Compound, Space group, System, Method, Calculated band gap [eV]
InAlS2, C2/c, in the unit cell of InAlSe2, HSE06, 1.97
YCuSnSe2S, Cc, "(100)-plane biaxial strain: +2.4%, cell clamped out of plane", GW (G0W0 from r2SCAN), 1.76
CaPd3B, P4mm, +4.5% shear strain between [001] and [110], AM05, 0.00
Ni2SiO4, Fd-3m, -, LDA, 0.47